{"compound": "monoclinic HfO2", "space_group": "P21/c", "system": "Ba on Hf's site next to W on Hf's site, charge +1, spin 1/2, about C1 symmetry, nucleus: Ba with 8 O at 2.41 to 3.27 Å, part of the defect, 4.43 Å from the atom with the most spin", "method": "PBEsol on HSE06 geometries", "remark": "a lower, rearranged state exists", "¹³⁷Ba quadrupole coupling constant CQ [MHz]": -111, "Voronoi atomic spin population ρ [electrons]": 0.026}